Simulation summary

trigonal LaInGa in P3m1 by HSE06 (remark: without LO-TO splitting) -> highest-frequency Γ mode without LO–TO splitting 215 cm^-1
hexagonal TiPdAl in P6<sub>3</sub>/mmc by HSE12 -> calculated bandgap 0.0 eV
K5BrI4 in I4/mmm by PET-MAD-S 1.6 (machine-learned potential) -> E<sub>form</sub> -1.9 eV atom⁻¹
cubic VSi in P2<sub>1</sub>3 by vdW-DF-C09 -> volume 13 Å^3/atom
cubic TiCuAl<sub>2</sub> in Fm-3m by N12 (remark: without LO-TO splitting) -> highest-frequency Γ mode without LO–TO splitting 268 cm^-1
trigonal zinc selenide in P3m1 by r2SCAN -> D<sub>calc</sub> 5.270 g/cm^3, avg. NN distance r<sub>NN</sub> 2.453 Å, length of lattice vector a 4.003 Å, length of lattice vector c 26.22 Å, average of the 4 shortest interatomic distances from the Se site 2.454 Å [observed: ZnSe (phase not stated): density = 5.28 g/cm³ (4 K)]
half-Heusler TiIrAs in F-43m by r2SCAN (remark: doubtful) -> average electron effective mass 0.24 m0
trigonal TiSnS<sub>4</sub> in P-3m1, biaxial ε<sub>∥</sub> = +0.75%, (0001) plane by r²SCAN+D3(BJ) -> strain along the (0001) plane normal -0.515 %